Simulation summary

formula & space group & case & functional & IP [eV] \\
\hline
CsLuCdTe$_3$(011) surface & #63 & top layer Cd, then Te, from the bulk band edges & HSE06 & 4.91 \\
CdGeAsP & I212121 & (110) surface, ending in P over CdGe, from the bulk band edges & HSE06 & 5.37 \\
LiMnFeF$_6$(11$\bar{2}$0) surface & #150 & top layer a half-occupied layer of F, then Li, from the bulk band edges & r²SCAN+U & 7.05 \\
AsS2 & P21 & (10-1) surface, ending in S over S and As2S2, from the bulk band edges & HSE06 & 6.08 \\